DFT results

Calculations on the reaction O-SiH3* + N2O → O-SiH2(OH)* + N2 (oxidant's insertion; following O-H* + SiH3(NiPr2) → O-SiH3* + HNiPr2; the grafted Si is bonded to one O of the surface) on hydroxylated α-cristobalite SiO$_{2}$(101) with 4.9 single silanols per nm² (slab model with a 1.63 nm² lateral cell) with ωB97M-V//r²SCAN+rVV10 (remark: not checked against measurements) yield a barrier height referenced to the adsorbed state of 2.13 eV, an energy of the transition state above the separated reactants of 1.84 eV, a reverse barrier from the adsorbed products of 6.66 eV and an overall energy barrier including desorption (largest rise from any state to a later one) of 2.13 eV.
Calculations on the reaction C2H3O* → CH3* + CO* at a full inhibitor layer of acetic acid (bound by AcOH → C2H3O* + O* + ½ H2; 3.9 per nm²) on Mo(110) (clean surface) (1.54 nm² of surface per supercell) with RPBE//r²SCAN+rVV10 (remark: r2SCAN+rVV10 missed its lab check on layers' densities and losses) yield an activation energy barrier of 1.43 eV.
Calculations on the reaction N-H* + SiMe3(NMe2) → N-SiMe3* + HNMe2 (first ligand exchange) on Si(100)-(2×1), with one NH2 and one H on each dimer, and every NH2 on the same side of the row (1.18 nm² cell) with r²SCAN+rVV10 (remark: this method missed its lab check on barriers) yield a barrier height referenced to the adsorbed state of 1.22 eV, an energy of the transition state above the separated reactants of 0.71 eV, a reverse barrier from the adsorbed products of 1.46 eV and an overall energy barrier including desorption (largest rise from any state to a later one) of 1.22 eV.
Calculations on the reaction [C5H7O2]* + Hf(OtBu)4 → OtBu* + [C5H7O2]Hf(OtBu)3* (Hf(OtBu)4 = tetrakis(tert-butoxo)hafnium) at a full inhibitor layer of acetylacetone (enol) (bound by Hacac + OH* → C5H7O2* + H2O; 3.3 per nm²), less one molecule per cell, on a-HfO$_{2}$ (6.7 OH/nm²) (1.19 nm² of surface per supercell) with rev-vdW-DF2//r²SCAN+rVV10 (remark: not checked against measurements; an unconfirmed saddle; crowded by its periodic images; one patch of a glass that a learned potential made) yield a surface reaction barrier starting from the adsorbed state of 1.93 eV.
Calculations on the etch step Cl2(g) → 2 Cl (together on the site's own Si), with the surface's Ge-Si (the named bond) and Si-Cl parted (the first reaction of Cl2 near the Si-Ge back bond of (*Ge)(*Si)SiCl2; once the site has reacted with 1 Cl2) on Si$_{0.5}$Ge$_{0.5}$(100)-2×1 capped with one Cl per dimer atom (periodic surface cell, 1.22 nm² in area) with r²SCAN+rVV10 (remark: this method missed its lab check on barriers; a higher saddle may lie on the way; another bond may react more easily; includes the strain of a crowded layer; one random arrangement of the alloy) yield an E(TS) − E(adsorbed state) of 0.74 eV, a ΔE$_{TS}$ (relative to the separated reactants) of 0.53 eV, a transition-state energy relative to the final state, E$_{TS}$ − E$_{FS}$ of 2.75 eV and a highest overall barrier between any state and a later state on the energy profile of 0.74 eV.
Calculations on the etch step (*N)ZrF3 + HF(g) → *NH + ZrF4(g) (HF breaking the last Zr-N back bond; once the site has reacted with 2 HF; Zr in place of the reacting Si atom; the site also has a dative bond to *NH2) on β-Si$_{3}$N$_{4}$(0001) (NH$_{2}$: 6.0 nm⁻², NH: 6.0 nm⁻²) (simulation box with 1.50 nm² in-plane area) with rev-vdW-DF2//r²SCAN+rVV10 (remark: r2SCAN+rVV10 missed its lab check on barriers; a lower adsorbed state, with the proton already passed, may exist) yield an E$_{act}$ (adsorbed reactants → TS) of 0.97 eV.
Calculations on the reaction (O)2AlCl* + H2O → (O)2Al(OH)* + HCl (co-reactant's ligand exchange; following O-H* + AlCl3 → O-AlCl2* + HCl and then O-H* + O-AlCl2* → (O)2AlCl* + HCl; the grafted Al is bonded to two O and one OH of the surface) on hydroxylated α-Al$_{2}$O$_{3}$(0001) surface (15.3 bridging OH nm⁻²) (slab model with a 1.37 nm² lateral cell) with rev-vdW-DF2//r²SCAN+rVV10 (remark: r2SCAN+rVV10 missed its lab check on barriers; the saddle may be that of another motion) yield a barrier height referenced to the adsorbed state of 0.53 eV, an energy of the transition state above the separated reactants of -0.10 eV, a reverse barrier height with respect to an intermediate of 0.28 eV and an overall energy barrier including desorption (largest rise from any state to a later one) of 1.13 eV.
Calculations on the reaction pyridine → C5H4N* + H* (by C-H scission) on clean C54-TiSi$_{2}$(001) (1.57 nm² of surface per supercell) with r²SCAN+rVV10 (remark: this method missed its lab check on barriers; other bonds change too; the slab has a lower form) yield a surface reaction barrier starting from the adsorbed state of 0.56 eV and a saddle-point energy relative to the isolated reactants of -0.97 eV.
Calculations on the reaction SiH3CH3(g) → SiH2CH3* + H* (dissociative adsorption; SiH2CH3 goes to the P atom and H to the Si atom) at the two atoms of one dimer (bare Si and bare P) on clean Si(001)-2×1 (2.36 nm² cell) with r²SCAN+rVV10 (remark: this method missed its lab check on barriers) yield a barrier height referenced to the adsorbed state of 0.28 eV, an energy of the transition state above the separated reactants of -0.02 eV, a reverse barrier height E$_{b}$,rev of 1.65 eV and an energetic span δE, max(E$_{j}$ − E$_{i}$) with state j after state i of 0.28 eV.